Computed values

Within MACE-MPA-0 (machine-learned potential), Y2SnTe4 (C2/m) is found to have a formation energy of -1.1 eV/atom.